Computed values

Calculations on TaNi₃ (space group Pmmn) (-1.2% uniaxial deformation along [001]) with GGA-PBEsol yield a DOS within ~0.2 eV of E_F of 0.611 states/eV per atom, an E(ε) − E(0) of 1.613 meV/atom and a uniaxial stress σ (positive in tension) of -3.493 GPa. With r2SCAN meta-GGA, we obtain for α-thallium (under biaxial strain of +1% in the (0001) plane) a DOS within ~0.2 eV of E_F of 0.415 states/eV per atom, a ⟨v_F⟩ of 11.11 10⁵ m/s and a mean in-plane stress σ_∥ (positive = tensile) of 0.514 GPa. With LAK, we obtain for YRu₂P₂ (space group I4/mmm) a DOS within ~0.2 eV of E_F of 0.350 states/eV per atom. With r2SCAN meta-GGA, we obtain for SmO (space group F-43m) (at 12 GPa) a DOS within ~0.2 eV of E_F of 2.400 states/eV per atom, a ⟨v_F⟩ of 0.511 10⁵ m/s, a spin polarization near E_F of 98.95 % and a highest spin magnetic moment among all atomic sites of 5.382 μ_B. With PBE+SOC, we obtain for Ir₂Pd (space group I4/mmm) (+1.6% equibiaxial strain in (001), other strain components zero) a DOS within ~0.2 eV of E_F of 1.256 states/eV per atom and a ⟨v_F⟩ of 3.710 10⁵ m/s. With GGA-PBEsol, we obtain for K₆CO (space group P6̄m2) a DOS within ~0.2 eV of E_F of 0.528 states/eV per atom. With GGA-PBEsol, we obtain for VSiC₂ (space group P3m1) (using the MoSiC₂ cell parameters) a DOS within ~0.2 eV of E_F of 0.535 states/eV per atom. With TPSS, we obtain for zirconium nitride (ZrN) (space group P6₃/mmc) (remark: doubtful) a DOS within ~0.2 eV of E_F of 0.432 states/eV per atom and a ⟨v_F⟩ of 6.119 10⁵ m/s. Calculations on TaTiO4 (space group Cmmm) (on the lattice of TaNbO4) with revPBE yield a DOS within ~0.2 eV of E_F of 0.438 states/eV per atom, a spin polarization near E_F of 51.84 % and a highest spin magnetic moment among all atomic sites of 0.484 μ_B. With DFT-LDA, we obtain for Ti₂CN (space group P3̄m1) (+1.5% uniaxial deformation along [0001]) a DOS within ~0.2 eV of E_F of 0.409 states/eV per atom and a ⟨v_F⟩ of 3.801 10⁵ m/s. Calculations on CSi₇ (space group P4̄3m) with GGA-PBEsol (remark: doubtful) yield a DOS within ~0.2 eV of E_F of 0.057 states/eV per atom. Calculations on niobium (Nb) (space group Im3̄m) with GGA-PBE yield a DOS within ~0.2 eV of E_F of 1.547 states/eV per atom and a ⟨v_F⟩ of 5.512 10⁵ m/s. With DFT-LDA, we obtain for Ta₃TiC₄ (space group Pmmm) (remark: doubtful: the k-mesh, or the interpolation on it, may be too coarse) a DOS within ~0.2 eV of E_F of 0.337 states/eV per atom. Calculations on SnSiTe (space group P4/nmm) (under biaxial strain of +1.6% in the (001) plane) with rVV10 yield a DOS within ~0.2 eV of E_F of 0.491 states/eV per atom and a mean in-plane stress σ_∥ (positive = tensile) of 1.403 GPa. With SCAN, we obtain for WTi₃C₄ (space group R3̄m) a DOS within ~0.2 eV of E_F of 0.239 states/eV per atom. Calculations on WSbBr (space group P6̄m2) (using the WAsBr cell parameters) with rev-vdW-DF2 yield a DOS within ~0.2 eV of E_F of 0.713 states/eV per atom. Calculations on silver aluminum telluride (AgAlTe₂) (space group R3m) (using the AgGaTe₂ cell parameters) with rev-vdW-DF2 yield a DOS within ~0.2 eV of E_F of 0.411 states/eV per atom and a ⟨v_F⟩ of 6.123 10⁵ m/s. With r2SCAN meta-GGA, we obtain for hexagonal Ni₂In (remark: doubtful) a DOS within ~0.2 eV of E_F of 0.592 states/eV per atom. With GGA-PBEsol, we obtain for Zr₄Cu₄HgGe (space group Cmmm) (under biaxial strain of +0.5% in the (010) plane) a DOS within ~0.2 eV of E_F of 0.794 states/eV per atom, an E(ε) − E(0) of 0.494 meV/atom and a mean in-plane stress σ_∥ (positive = tensile) of 0.968 GPa. Calculations on B11 ZrAg (under biaxial strain of -1.5% in the (100) plane) with DFT-LDA yield a DOS within ~0.2 eV of E_F of 0.561 states/eV per atom, a ⟨v_F⟩ of 4.939 10⁵ m/s, an E(ε) − E(0) of 3.971 meV/atom and a mean in-plane stress σ_∥ (positive = tensile) of -2.244 GPa. Calculations on PtAg (space group Pm) (using the AuAg cell parameters) with r2SCAN meta-GGA yield a DOS within ~0.2 eV of E_F of 0.585 states/eV per atom. Calculations on GeH (space group P42/mmc) with DFT-LDA yield a DOS within ~0.2 eV of E_F of 0.299 states/eV per atom and a ⟨v_F⟩ of 11.09 10⁵ m/s. Calculations on ZrTiH₂ (space group Pmmm) (+2% uniaxial deformation along [010]) with RPBE yield a DOS within ~0.2 eV of E_F of 0.616 states/eV per atom, a ⟨v_F⟩ of 2.719 10⁵ m/s, an E(ε) − E(0) of 1.832 meV/atom and a uniaxial stress σ (positive in tension) of 2.253 GPa. With GGA-PBE, we obtain for FePd₆Ag (space group P4/mmm) a DOS within ~0.2 eV of E_F of 0.975 states/eV per atom, a spin polarization near E_F of -35.47 % and a highest spin magnetic moment among all atomic sites of 3.362 μ_B. With GGA-PBEsol, we obtain for Cu₂AuSn (space group F4̄3m) a DOS within ~0.2 eV of E_F of 0.236 states/eV per atom and a ⟨v_F⟩ of 11.05 10⁵ m/s. With GGA-PBE, we obtain for face-centered cubic platinum (under biaxial strain of -1% in the (001) plane) a DOS within ~0.2 eV of E_F of 1.870 states/eV per atom, a ⟨v_F⟩ of 4.018 10⁵ m/s, an E(ε) − E(0) of 1.717 meV/atom and a mean in-plane stress σ_∥ (positive = tensile) of -2.068 GPa. Calculations on hcp zinc (space group P6₃/mmc) with LAK yield a DOS within ~0.2 eV of E_F of 0.207 states/eV per atom and a ⟨v_F⟩ of 13.27 10⁵ m/s. Calculations on Li₂I₃ (space group R3̄c) with GGA-PBEsol yield a DOS within ~0.2 eV of E_F of 0.965 states/eV per atom. Calculations on LuMn₂Si₂ (space group I4/mmm) with GGA-PBEsol yield a DOS within ~0.2 eV of E_F of 0.514 states/eV per atom, a spin polarization near E_F of 0.40 % and a highest spin magnetic moment among all atomic sites of 1.750 μ_B. With GGA-PBE, we obtain for ZrW₂Mo (space group P2/m) (+4.5% shear deformation between [001] and [010]) a DOS within ~0.2 eV of E_F of 0.796 states/eV per atom, a ⟨v_F⟩ of 4.855 10⁵ m/s, an E(ε) − E(0) of 8.352 meV/atom and a shear stress of 3.427 GPa. With DFT-LDA, we obtain for EuO (space group Fm-3m) (+1% uniaxial strain along [111], other dimensions held) (remark: doubtful) a DOS within ~0.2 eV of E_F of 0.749 states/eV per atom and a spin polarization near E_F of 82.23 %. With r2SCAN meta-GGA, we obtain for MoSiC₂ (space group P3m1) (under biaxial strain of +1% in the (101̄0) plane) (remark: doubtful: the average over energy may be far from the value at the Fermi level itself, and can even change the other way) a DOS within ~0.2 eV of E_F of 0.281 states/eV per atom.